Compound & Symmetry & Case & Method & Remark & Result \\
\hline
FeGe2 & I4/mcm & -1.5% [001] uniaxial strain & r2SCAN & - & magnetic moment per atom 0.56 μB per atom \\
Pb2Zr3O8 & C2/m & - & HSE06 & - & calculated E_gap 4.45 eV \\
Ag2ZnBr4 & Aem2 & - & PBEsol & - & E_form -0.63 eV atom⁻¹ \\
SrSn2Se3 & Immm & +2.4% [010] uniaxial strain & PBEsol & - & average volume per atom 28.3 Å³ per atom \\
ordered SnS0.25Se0.75 & C2/m & - & r2SCAN & - & crystal density 5.809 g/cm3; nearest-neighbor distance averaged over all atoms 2.958 angstrom; lattice parameter a 14.00 angstrom; unit-cell parameter b 4.221 angstrom; c-axis length 7.304 angstrom; cell angle beta (conventional cell) 99.95 ° \\
SrPbH2O2ClBr & P3m1 & -0.8% [11-20] uniaxial strain & GLLB-SC & - & hole effective mass (harmonic mean over directions) 2.199 mₑ \\
CsMg2Pb2As3 & Pmmm & on the lattice of CsMg2Cd2As3 & vdW-DF & - & electronic DOS in a window of about ±0.2 eV centered on the Fermi energy 0.140 states/eV per atom \\
HgGaSe2 & I4/mcm & at 8 GPa & GAM & - & average volume per atom 22.8 Å³ per atom \\
Ce2O2Te & I4/mmm & - & r2SCAN & - & electronic DOS in a window of about ±0.2 eV centered on the Fermi energy 0.760 states/eV per atom; spin polarisation near the Fermi level 100 %; largest atomic spin magnetic moment 0.951 μ_B \\
Mg3HgZn4Se8 & P3m1 & ε_biax = -3% in the (0001) plane, all other strains zero & PBEsol & - & elastic strain energy 18.95 meV per atom; direction-averaged in-plane stress σ_ip (positive for tension) -4.264 GPa \\
Ni4CoSn & C2/m & - & PBEsol & - & electronic DOS in a window of about ±0.2 eV centered on the Fermi energy 1.137 states/eV per atom; spin polarisation near the Fermi level -56.13 %; largest atomic spin magnetic moment 1.367 μ_B \\
orthorhombic GeSe & - & at 2 GPa & rev-vdW-DF2 & - & isotropic shear modulus μ (Hill approximation) 25.61 GPa; isotropic Young's modulus in the Voigt–Reuss–Hill (VRH) scheme 63.70 GPa; enthalpy referenced to the rock salt (B1) polymorph 12.45 meV per atom; ν (Hill average) 0.244 \\
Co2Pd5Ni5 & C2/m & - & r2SCAN & - & average volume per atom 12.6 Å³ per atom \\
PdCu4Ga & F-43m & - & MACE-MPA-0 (machine-learned potential) & without LO-TO splitting & highest Γ-point phonon frequency 344 cm-1 \\
SO3 & P2_1/c & +2.25% shear deformation between [001] and [010] & r2SCAN+D3(BJ) & - & electron effective mass 0.79 mₑ \\
W3Co2Al3 & P-62m & -2.4% biaxial strain in the (11-20) plane & r2SCAN & - & ε_⊥ (normal to the (11-20) plane) 3.642 % \\
Mn2Au4Pd3 & C2/m & - & PET-OMat-S (machine-learned potential) & not the ground state & isotropic shear modulus μ (Hill approximation) 40.25 GPa; isotropic Young's modulus in the Voigt–Reuss–Hill (VRH) scheme 109.3 GPa; ν (Hill average) 0.358; longitudinal sound velocity v_l (polycrystalline) 3.638 km/s; v_t (polycrystal) 1.710 km/s; Θ_D (elastic) 225.9 K \\
TiRu2Si & Fm-3m & -0.5% [110] uniaxial strain & PET-OMat-S (machine-learned potential) & - & elastic strain energy 0.340 meV per atom; tension-positive uniaxial stress -1.602 GPa \\
3R-MoSSe & R3m & - & rev-vdW-DF2 & - & calculated direct gap E_g,dir 1.600 eV \\
LaFeCuAl5 & Imm2 & +4.5% shear strain between [001] and [010] & HSE06 & - & electronic DOS in a window of about ±0.2 eV centered on the Fermi energy 0.338 states/eV per atom; elastic strain energy 6.161 meV per atom; shear stress 2.507 GPa \\
Ga8Si3GeO4 & C2 & under biaxial strain of +1.5% in the (100) plane & r2SCAN & - & electronic DOS in a window of about ±0.4 eV centered on the Fermi energy 0.086 states/eV per atom; elastic strain energy 4.137 meV per atom; direction-averaged in-plane stress σ_ip (positive for tension) 2.687 GPa \\
Ruddlesden–Popper Sr3V2O7 & I4/mmm & - & MS-B86bl & - & electronic DOS in a window of about ±0.4 eV centered on the Fermi energy 0.323 states/eV per atom; spin polarisation near the Fermi level 91.50 %; largest atomic spin magnetic moment 1.013 μ_B \\
ordered CsI1.5Br0.5 & C2/m & - & DD-RSH-CAM & - & calculated E_gap 2.68 eV \\
Mn2CoNi9 & P4/mmm & - & TM & - & electronic DOS in a window of about ±0.4 eV centered on the Fermi energy 0.887 states/eV per atom; spin polarisation near the Fermi level -38.15 %; largest atomic spin magnetic moment 3.399 μ_B \\
TaHf2SSe5 & Cm & - & rev-vdW-DF2 & - & E_form -1.20 eV atom⁻¹ \\
CdFe2O4 & Imma & in the unit cell of MgFe2O4 & vdW-DF-cx & - & magnetic moment per atom 0.02 μB per atom \\
NiPd5In4 & C2/m & - & HSE06 & - & calculated E_gap 0.00 eV \\
HfSnS4 & P2/m & - & r2SCAN+rVV10 & - & average volume per atom 22.9 Å³ per atom \\
YAu2GaAl & P4/nmm & under biaxial strain of -1.6% in the (001) plane & r2SCAN & - & electronic DOS in a window of about ±0.2 eV centered on the Fermi energy 0.455 states/eV per atom; direction-averaged in-plane stress σ_ip (positive for tension) -1.550 GPa \\
Fe2P2O7 & C2/m & +1% uniaxial strain along [010] & LDA & - & magnetic moment per atom 0.73 μB per atom \\
BaCrS2 & P4/nmm & magnetic configuration: parallel & PBEsol & - & calculated E_gap 0.00 eV \\
C2I4O2Pt2 & C2/c & at 2 GPa & rVV10 & - & hole effective mass (harmonic mean over directions) 1.565 mₑ \\